Simulation summary

Compound, Symmetry, Method, Reflectance dip wavelength [nm], Minimum reflectance of the dip [%]
W2La3N6, I4/mmm, r2SCAN, 670, 14
ThSb (thorium monoantimonide), Fm-3m, r2SCAN+rVV10, 690, 23
Cu3AgS3, R-3, r2SCAN, 610, 6
Au4SrTe, F-43m, r2SCAN, 500, 41
Ca2LaAu3, Cmmm, r2SCAN, 440, 20
Sc4GeCAs, I4mm, r2SCAN, 720, 37
Mg3YLa2, P4/mmm, r2SCAN, 510, 53
ZrCuGaAl, Pmmm, r2SCAN, 570, 44
ordered SrMg0.8Zn0.2, P4/mmm, r2SCAN, 690, 54
Mn2CaGe2, I4/mmm, r2SCAN, 400, 42
Ga3AuY, I-4m2, r2SCAN, 610, 53
Fr2NaHgF6, Fm-3m, r2SCAN, 390, 0.0